DFT results

SiMe3Cl adsorbed on a free monolayer of h-BN, 0.74 intact molecules per nm²
functional: HSE06-D3//r2SCAN+rVV10
remark: not checked against measurements
adsorption energy (negative if bound): -0.41 eV

single V atom on unsupported graphene with a six-carbon pore, one hexagon in size, whose 6 pore-edge atoms are substituted by O, where the adatom comes to rest
functional: r2SCAN+rVV10
remark: this method missed its lab check
distance from the sheet's mid-plane: 0.00 Å

reaction W((CH3)3CN)2(N(CH3)2)* → W((CH3)3CN)(N(CH3)2)* + (CH3)3CN* on Si-terminated tetragonal WSi2(112)
functional: rev-vdW-DF2
remark: this method missed its lab check
activation barrier from the adsorbed reactant: 1.18 eV

the reaction Mo(CH2CHCH2)4(g) + 24 N2O(g) → Mo(s) + 12 CO2(g) + 10 H2(g) + 24 N2(g)
functional: rev-vdW-DF2
remark: this method missed its lab check, putting depositions too far uphill
electronic reaction energy: -54.48 eV
reaction free energy with each gas at 1 bar (200 °C): -71.35 eV
reaction free energy with each gas at 1 bar (300 °C): -74.27 eV
reaction free energy with each gas at 1 bar (400 °C): -77.25 eV

the aqueous cleavage of the Si-N bond of Si(NHSiH3)(NH2)2-NH2 (a cluster model of silicon nitride) by OH⁻, 3 further explicit waters, etchant at 1 mol/L, associative path
functional: LC-ωPBE-D3(BJ)/SMD//B3LYP-D4
remark: this method missed its lab check; the change with temperature is unreliable; ωB97M-V's Si-N barriers are far below those from measured etch rates
log10 of the Eyring rate per bond in s⁻¹ (80 °C, 1 mol/L of etchant): 1.4

polar orthorhombic (Pca21) HfO<sub>2</sub> with Sc on 12.5% of the cation sites and compensating vacancies on 3.12% of the O sites, (111) thin film under 0% epitaxial strain, equal biaxial, one Hf<sub>28</sub>Sc<sub>4</sub>O<sub>62</sub> SQS supercell, single-domain, Cartesian 1 along the longest lattice vector of the polar cell, 3 along +P with fluorite as the zero of polarization
functional: r2SCAN+rVV10
remark: not checked against measurements
elastic constant C44: 81 GPa
elastic constant C55: 76 GPa
elastic constant C66: 114 GPa

a-InGaZnO<sub>4</sub>, O atom (bonded to 1 In, 1 Ga and 1 Zn; 3.46 Å from the defect) at interstitial H (charge +1; as a hydroxyl; nearest metals Zn at 2.3 Å, Zn at 2.4 Å, Zn at 2.5 Å, In at 2.5 Å and In at 2.7 Å)
functional: r²SCAN
remark: not checked against measurements; a learned potential made the glass; without the cell's charged background, about 0.2 eV higher per unit of positive charge; with the core hole its sign may differ
initial-state O 1s binding-energy shift (relative to its element's mean in the defect-free film): -0.07 eV
initial-state O 1s binding-energy shift (relative to the same atom without the defect): 0.01 eV

first intermediate in the aqueous cleavage of the Si-N bond of Si(OH)2-NH in the ring Si(OH)2NH(SiH2NH)3 (a cluster model of silicon nitride) by OH⁻, 3 further explicit waters, etchant at 1 mol/L, associative path; at this point: adduct
functional: ωB97M-V/SMD//B3LYP-D4
Si-N Wiberg bond order (bond to the leaving group): 0.73
intrinsic atomic orbital charge on the central Si: 1.76 e
intrinsic atomic orbital charge on the leaving N: -1.18 e

gas-phase electron-impact dissociative ionization AlH<sub>3</sub>(AsH<sub>3</sub>) + e⁻ → H⁺ + AlH<sub>2</sub>(AsH<sub>3</sub>) + 2e⁻
functional: CCSD(T)//ωB97X-D3(BJ)
remark: not checked against measurements
thermochemical threshold energy at 0 K: 17.20 eV

amorphous In-Zn mixed oxide with a molar In-to-Zn ratio of 5:1, O atom (neighbours In at 2.14 Å (which has 6 O), In at 2.21 Å (5 O), In at 2.27 Å (5 O), In at 2.36 Å (5 O); 1.92 Å from the defect) at an O vacancy (charge +2; the missing O was bonded to 2 In and 1 Zn; nearest metals In at 1.9 Å, Zn at 2.0 Å, In at 2.2 Å, In at 3.0 Å and In at 3.2 Å)
functional: LAK on r2SCAN geometries
remark: such values missed their lab check; a learned potential made the glass; the structure isn't a minimum in HSE06
quadrupole coupling C_Q of ¹⁷O: -1.57 MHz
field-gradient asymmetry η: 0.34

P on Te's site in free-standing monolayer GaTe
functional: HSE06
remark: such sites, shapes and spins missed their lab check
net spin moment (charge +1): 0.0 μB
distance from the P atom to its nearest neighbour, Ga (charge +1): 2.34 Å
Bader charge of the P atom (charge +1): -0.74 e
net spin moment (charge 0): 1 μB
distance from the P atom to its nearest neighbour, Ga (charge 0): 2.36 Å
Bader charge of the P atom (charge 0): -0.76 e

SiC (P6<sub>3</sub>mc), 4H structure, uniaxial strain ⊥ (10-10), zero transverse strain
functional: r²SCAN
strain energy (at 1.2% tensile strain): 2.4 meV/atom
strain energy (at 3% tensile strain): 14.5 meV/atom
strain energy (at 6% tensile strain): 55.8 meV/atom
strain energy (at 9% tensile strain): 119.7 meV/atom
strain energy (at 12% tensile strain): 201.6 meV/atom
strain energy (at 15% tensile strain): 296.2 meV/atom

gaseous TeH(OEt)
functional: PBE0-D3(BJ)
Te-H distance (centre to ligand): 1.669 Å
Te-O distance (centre to ligand): 1.955 Å
intrinsic atomic orbital charge on the central Te: 0.45 e
Bader charge on the central Te: 0.78 e

β-Si<sub>3</sub>N<sub>4</sub>(0001) bearing 6.0 NH<sub>2</sub> and 6.0 NH per nm², following the adsorption of 2.7 HF per nm², reaction HF(g) → HF(surface, split or whole), 1.50 nm² surface cell
functional: rev-vdW-DF2//r2SCAN+rVV10
remark: not checked against measurements
mean reaction energy (from zero up to this coverage): -1.13 eV
mean reaction energy (from 1.3 per nm² up to this coverage): -1.24 eV

amorphous In-Ga mixed oxide with a molar In-to-Ga ratio of 3:1, O atom (bonded to 3 In and 1 Ga; 3.33 Å from the defect) at an O vacancy holding one H (charge +1; as H on metal; the missing O was bonded to 3 In and 1 Ga; nearest metals In at 2.0 Å, In at 2.2 Å, In at 2.3 Å, Ga at 2.9 Å and In at 3.7 Å)
functional: r²SCAN
remark: such values missed their lab check; a learned potential made the glass; the sign means little, as η is near 1
quadrupole coupling C_Q of ¹⁷O: 1.69 MHz
field-gradient asymmetry η: 0.94

Si (Fd-3m), recoiling Si atom, bonded to 4 Si, 144-atom cell at 0 K, kicked along [-1 -0.48 0.9], 16° from pointing at a bonded neighbour, on a line that passes 0.7 Å from the Si atom 2.3 Å ahead, one trajectory after a recoil of 14.3 eV
functional: r2SCAN molecular dynamics
kinetic energy of the struck atom (at 3.43 fs): 13.28 eV
kinetic energy of the struck atom (at 5.83 fs): 10.98 eV
kinetic energy of the struck atom (at 8.54 fs): 6.98 eV
kinetic energy of the struck atom (at 12.15 fs): 2.73 eV
kinetic energy of the struck atom (at 17.54 fs): 1.82 eV
kinetic energy of the struck atom (at 25.16 fs): 1.68 eV

an isolated pair of neutral As and Lu atoms, lowest electronic state found, classical scattering by the repulsive part of the potential, by centre-of-mass energy
functional: scalar-relativistic PBE0
remark: not checked against measurements
momentum-transfer cross section (at 100 eV): 4.64 Å²
momentum-transfer cross section (at 300 eV): 2.96 Å²
momentum-transfer cross section (at 1000 eV): 1.67 Å²
momentum-transfer cross section (at 3000 eV): 0.936 Å²

Ru(CH₃)Cl₃* + H* -> RuCl₃* + CH₄* step on the Al-terminated RuAl(100) slab
functional: harmonic transition-state theory on r2SCAN+rVV10//rev-vdW-DF2
remark: the same calculation in rev-vdW-DF2 missed its lab check on barriers
log10 of the forward rate constant in s⁻¹ (200 °C, per site at unit coverages): 5.8
log10 of the forward rate constant in s⁻¹ (300 °C, per site at unit coverages): 7.2
log10 of the forward rate constant in s⁻¹ (400 °C, per site at unit coverages): 8.2

the gas-phase ion-pair formation e⁻ + InF(NH2)2 → InF(NH2)⁺ + NH2⁻ + e⁻
functional: B2GP-PLYP-D3(BJ)//ωB97X-D3(BJ)
remark: not checked against measurements
thermochemical threshold energy at 0 K: 10.06 eV

oxygen vacancy in TaN(001)/a-SiO<sub>2</sub>/TaN(001) stack with 4.0 extra O atoms per nm², site in the amorphous SiO<sub>2</sub> film with 2 Si bonds, 7.6 Å from the electrode's outermost plane at interface 1, 8.0×10¹³ cm⁻²
functional: LAK
remark: one site in one model; in the electrode's N vacancy, the O ends in a void beside the site; not checked against measurements
scavenging energy to move this site's O into the electrode (negative if favourable) (between the electrode's inner atoms): 3.96 eV
scavenging energy to move this site's O into the electrode (negative if favourable) (in a vacancy of N that the electrode already has): 4.28 eV

aqueous [FeI(H2O)5]²⁺, octahedral, sextet
functional: B3LYP-D4/C-PCM with no outer waters
O-H bond length of the most positive H: 0.973 Å
zero-point energy: 327.5 kJ/mol
coordination number of Fe: 6

a vacancy of Se in free-standing monolayer 1T-HfSe2
functional: HSE06
remark: depends on the cell's size; not checked against measurements
formation energy when neutral (from solid Se): 3.52 eV
formation energy when neutral (Hf-rich): 1.19 eV
formation energy when neutral (Se-rich): 3.52 eV

TaRuP (Pnma), r2SCAN structure, axes b < a < c
functional: HSE06
ballistic conductance per area (across the (001) plane): 0.126 ×10¹⁵ S/m²
ballistic conductance per area (across the (100) plane): 0.179 ×10¹⁵ S/m²
ballistic conductance per area (across the (010) plane): 0.193 ×10¹⁵ S/m²
ballistic conductance per area (across the (110) plane): 0.192 ×10¹⁵ S/m²
ballistic conductance per area (across the (101) plane): 0.165 ×10¹⁵ S/m²
ballistic conductance per area (across the (011) plane): 0.183 ×10¹⁵ S/m²

gas-phase reaction SiHBr3 → SiBr2 + HBr
functional: rev-vdW-DF2//PBE0-D3(BJ)
remark: the same calculation in ωB97M-V missed its lab check on main-group barriers
activation enthalpy at 298 K (one step): 205.1 kJ/mol